DFT results

* Ti6PdIn [Pm-3, no. 200]: DFT (r2SCAN) formation energy per atom -0.25 eV atom⁻¹